Simulation summary

CoNi4 in I4/m by GGA-PBEsol (remark: without LO-TO splitting) → highest optical phonon frequency at Γ 276 cm⁻¹